First-principles data

compound; case; functional; shortest Si_ads–Ru_surf bond distance [Å]; shortest Si_ads–O_surf bond distance [Å]; shortest H_ads–Ru_surf bond distance [Å]
Si2H6 on Ru(0001) bearing a (2×2) quarter layer of O at hcp sites; coverage 0.99 per nm², reacted: split into 2 × SiH2 (on O and Ru) and 2 × H (on Ru), 2 Si-H and 1 Si-Si bonds opened; r2SCAN+rVV10; 2.36; 1.71; 1.66